Simulation summary

Compound, Symmetry, Method, Theoretical least direct gap [eV]
Au3AsTe4, Pmn21, hybrid DFT (HSE06), 0.29